{"compound": "tetragonal HfO2:La,W (P42/nmc, 6.25% La and 3.12% W relative to all cations)", "system": "σ = 0, single SQS configuration, Hf29La2WO64", "method": "DFT-HSE06", "remark": "the same calculation in r2SCAN+rVV10 missed its lab check; the tetragonal cell is distorted, and is tetragonal only on average", "mean static k value at fixed strain": 44.3, "smallest principal component of the clamped static dielectric tensor": 21.1, "ε2^S (static, ε1^S ≤ ε2^S ≤ ε3^S, principal values)": 45.3, "highest principal static relative permittivity at constant strain": 66.3}
{"compound": "HfZrO4", "space_group": "Pc", "system": "Ga on Hf's site next to Y on Zr's site, polar orthorhombic phase, Hf and Zr in alternate (001) planes, charge 0", "method": "DFT-r2SCAN", "remark": "such values missed their lab check", "initial-state chemical shift of the oxygen 1s binding energy for one atom 4.0 Å from the centre of the defect, referenced to the perfect lattice [eV]": -0.17}
{"compound": "solid Gd(C13H23)3 (C13H23 has SMILES C=C(C=C([CH2-])C(C)(C)C)C(C)(C)C)", "system": "molecular crystal, sp. gr. P-1, Z(primitive) = 2, assumed isotypic with the Nd analogue", "method": "rev-vdW-DF2", "mean Gd-C bond length [Å]": 2.792, "smallest intermolecular H–H separation [Å]": 2.22, "min. intermol. C-H dist. [Å]": 2.84, "smallest intermolecular C–C separation [Å]": 3.61}
{"compound": "the aqueous cleavage of the Hf-N bond of HfF3-NH2 (a cluster model of the oxidised surface of a nitride of Hf) by HF2⁻", "system": "3 further explicit waters, etchant at 1 mol/L, a path on which the metal first binds the new group", "method": "ωB97M-V/SMD//B3LYP-D4", "remark": "this method missed its lab check; includes the metal's uptake of water; the metal may hold too few waters", "ΔG of the reactant complex vs. separated reactants (25 °C) [kJ/mol]": -154.3, "relative Gibbs energy of TS1 (Hf-F bond forming and H transfer, 25 °C, separated reactants taken as zero) [kJ/mol]": -128.8, "Gibbs free energy of the first intermediate (bond intact, new non-water ligand on the metal) relative to the separated reactants at 25 °C [kJ/mol]": -189.9, "ΔG‡(TS2) with respect to the separated reactants for Hf–F bond formation at 25 °C [kJ/mol]": -165.5, "relative Gibbs energy ΔG of INT2 (bond uncleaved, incoming non-water group bound to the metal, 25 °C, separated reactants as zero) [kJ/mol]": -227.4, "ΔG(separated reactants → Hf-N cleavage TS3) at 25 °C [kJ/mol]": -182.3}